Calculated properties

crystal	space group	functional	result
LiBaMgInSe<sub>4</sub>	I-4	r²SCAN	V/N 27.7 Å³/atom
V<sub>5</sub>Mn<sub>4</sub>Fe<sub>2</sub>	R-3m	r²SCAN	mass per unit volume 6.83 g/cc; energy relative to competing phases 22 meV per atom; cohesive energy E<sub>c</sub> 4.33 eV per atom; electronic density of states at the Fermi level N(E<sub>F</sub>) 0.21 per eV per atom
Hg2CdS3	Cmc21	r2SCAN+rVV10	V/N 25.4 Å³/atom
Ca4Mg3Ag2Cd3As8	P3m1	r²SCAN	bulk modulus 56 GPa